Simulation summary

At the PET-MAD-S 1.6 (machine-learned potential) level, Mg2AgAlS4 (space group No. 82) shows a total energy with respect to the I-42m-ordered phase of 13.76 meV atom⁻¹.